Simulation summary

monoclinic hafnium dioxide (P2_1/c, #14), substitutional Co impurity at the Hf site (Co_Hf), charge 0, spin 5/2, about C1 symmetry, nucleus: O with 2 Hf at 2.01 to 2.02 Å and 1 Co at 2.06 Å, 2.06 Å from the atom with the most spin by DD-PBE0 on HSE06 geometries (remark: a lower, rearranged state exists) → a_iso(¹⁷O) -10.7 MHz, ¹⁷O dipolar hyperfine coupling T (A∥ = a_iso + 2T) -4.37 MHz, ¹⁷O quadrupole coupling constant -1.68 MHz, site spin magnetisation (Voronoi-cell integration) 0.129 electrons
indium gallium zinc oxide (InGaZnO4) (P2/m, #10), Ga monovacancy (V_Ga), Ga and Zn ordered in rows, charge 0, spin 1/2, about C1 symmetry, nucleus: O with 1 O at 1.32 Å and 2 Zn at 2.11 to 2.15 Å, 1.32 Å from the atom with the most spin by PBEsol on HSE06 geometries (remark: the state is in doubt) → a_iso(¹⁷O) -24.2 MHz, ¹⁷O dipolar hyperfine coupling T (A∥ = a_iso + 2T) -63.1 MHz, ¹⁷O quadrupole coupling constant -13.2 MHz, site spin magnetisation (Voronoi-cell integration) 0.372 electrons
baddeleyite (zirconium oxide), substitutional As impurity at the Zr site (As_Zr), charge -2, spin 1/2, about C1 symmetry, nucleus: O with 3 Zr at 2.06 to 2.17 Å, 3.34 Å from the atom with the most spin by DD-PBE0 on HSE06 geometries (remark: this charge is never the stable one) → a_iso(¹⁷O) -10.5 MHz, ¹⁷O dipolar hyperfine coupling T (A∥ = a_iso + 2T) -2.78 MHz, site spin magnetisation (Voronoi-cell integration) 0.034 electrons
4H-carborundum, substitutional B impurity at the Si site adjacent to a substitutional O impurity at the C site (B_Si–O_C), 4H polytype, charge 0, spin 1/2, on the hexagonal site of C and the quasi-cubic site of Si, about Cs symmetry, nucleus: O with 3 Si at 1.83 to 1.85 Å, part of the defect, 2.79 Å from the atom with the most spin by hybrid DFT (HSE06) → a_iso(¹⁷O) -92.8 MHz, ¹⁷O dipolar hyperfine coupling T (A∥ = a_iso + 2T) -1.28 MHz, ¹⁷O quadrupole coupling constant 6.54 MHz, ηQ 0.06, site spin magnetisation (Voronoi-cell integration) 0.028 electrons, s-orbital spin population in the atom's PAW sphere 0.009 electrons
HfZrO4 (Pc), vacancy of Zr, polar orthorhombic phase, Hf and Zr in alternate (001) planes, charge -3, spin 1/2, about C1 symmetry, nucleus: O with 1 Hf at 2.12 Å, 1 Zr at 2.13 Å and 1 O at 2.20 Å, with the most spin by DD-PBE0 on HSE06 geometries (remark: this charge is never the stable one) → a_iso(¹⁷O) -41.3 MHz, ¹⁷O dipolar hyperfine coupling T (A∥ = a_iso + 2T) -121 MHz, ¹⁷O quadrupole coupling constant -13.3 MHz, site spin magnetisation (Voronoi-cell integration) 0.798 electrons
alpha-Al2O3 (R-3c), In on Al's site, charge -1, spin 1/2, about C3 symmetry, nucleus: O with 4 Al at 1.80 to 2.03 Å, 4.23 Å from the atom with the most spin, mean of 3 alike by PBEsol on HSE06 geometries (remark: this charge is never the stable one) → a_iso(¹⁷O) -15.0 MHz, ¹⁷O dipolar hyperfine coupling T (A∥ = a_iso + 2T) -0.69 MHz, site spin magnetisation (Voronoi-cell integration) 0.006 electrons
rutile TiO2 (P42/mnm), vacancy of O, charge 0, spin 1, about C1 symmetry, nucleus: O with 3 Ti at 1.87 to 2.00 Å, 4.04 Å from the atom with the most spin by DD-PBE0 on HSE06 geometries → a_iso(¹⁷O) 3.21 MHz, ¹⁷O dipolar hyperfine coupling T (A∥ = a_iso + 2T) -1.56 MHz, site spin magnetisation (Voronoi-cell integration) 0.013 electrons
α-quartz SiO2 (P3221), Sn on Si's site next to interstitial O, charge +1, spin 1/2, about C1 symmetry, nucleus: O with 1 O at 1.32 Å and 1 Si at 1.74 Å, 1.32 Å from the atom with the most spin by DD-PBE0 on HSE06 geometries → a_iso(¹⁷O) -49.7 MHz, ¹⁷O dipolar hyperfine coupling T (A∥ = a_iso + 2T) -72.1 MHz, ¹⁷O quadrupole coupling constant -13.7 MHz, site spin magnetisation (Voronoi-cell integration) 0.381 electrons
bixbyite indium sesquioxide (Ia-3, #206), substitutional Si impurity at the In site adjacent to the O self-interstitial (Si_In–O_i), charge +2, spin 1/2, on the In site with 6 O at a mean 2.19 Å, about C1 symmetry, nucleus: O with 1 Si at 1.77 Å and 2 In at 2.21 to 2.25 Å, 2.36 Å from the atom with the most spin by DD-PBE0 on HSE06 geometries → a_iso(¹⁷O) -13.0 MHz, ¹⁷O dipolar hyperfine coupling T (A∥ = a_iso + 2T) -13.2 MHz, site spin magnetisation (Voronoi-cell integration) 0.076 electrons
β-gallia, substitutional F impurity at the O site adjacent to a Ga monovacancy (F_O–V_Ga), charge +1, spin 3/2, on the Ga site with 4 O at a mean 1.84 Å and the O site with 3 Ga at a mean 1.91 Å, about Cs symmetry, nucleus: O with 3 Ga at 2.01 to 2.06 Å, 3.03 Å from the atom with the most spin by PBEsol on HSE06 geometries (remark: the ground state is unsure) → a_iso(¹⁷O) -9.55 MHz, ¹⁷O dipolar hyperfine coupling T (A∥ = a_iso + 2T) -33.4 MHz, ¹⁷O quadrupole coupling constant -9.61 MHz, site spin magnetisation (Voronoi-cell integration) 0.672 electrons
wurtzite zinc monoxide, substitutional Li impurity at the Zn site adjacent to a Zn monovacancy (Li_Zn–V_Zn), charge -2, spin 1/2, about C1 symmetry, nucleus: O with 3 Zn at 1.93 to 1.94 Å and 1 Li at 1.96 Å, 2.95 Å from the atom with the most spin by r²SCAN on HSE06 geometries (remark: in a test radical the isotropic part was over 25% off the all-electron value) → a_iso(¹⁷O) -8.12 MHz, ¹⁷O dipolar hyperfine coupling T (A∥ = a_iso + 2T) -7.35 MHz
HfSiO4 (I41/amd), N on O's site next to a vacancy of O, charge +2, spin 1/2, about Cs symmetry, nucleus: O with 1 Si at 1.63 Å and 2 Hf at 2.09 to 2.35 Å, 2.91 Å from the atom with the most spin, mean of 2 alike by DD-PBE0 on HSE06 geometries → a_iso(¹⁷O) -5.19 MHz, ¹⁷O dipolar hyperfine coupling T (A∥ = a_iso + 2T) -2.50 MHz, ¹⁷O quadrupole coupling constant -2.85 MHz, site spin magnetisation (Voronoi-cell integration) 0.014 electrons